Calculated properties

NaAlSe2 (I-42d), Br substituting for Se, 1 in 16 by HSE06 hybrid DFT => calculated largest spacing between adjacent energy levels near the Fermi level 2.787 eV, calculated electronic gap between occupied and empty levels 0.320 eV, total spin magnetic moment of the cell 1 μ_B, largest atomic spin magnetic moment 0.143 μ_B